V_O with added F near the a-HfO2/a-SiO2 interface, at a depth of 0.8 Å in amorphous SiO2 from interface 1
functional: hybrid DFT (HSE06)
remark: one site in one model; a nearby site is lower; a lower state of another sort isn't counted; not checked against measurements
binding energy (positive if bound) relative to interstitial F 4.8 Å into the amorphous SiO2 (Fermi level at the VBM of amorphous HfO2): 4.37 eV